formula	symmetry	method	mean atomic volume [A^3/atom]
GaAl3P3Bi	R3m	DFT (PBEsol)	23
Cu7Pb	Fm-3m	DFT-LDA	13
Mo6NiGa	Pm-3	DFT-LDA	14
ordered Cd0.5Hg0.5S	Pmc21	DFT (PBEsol)	25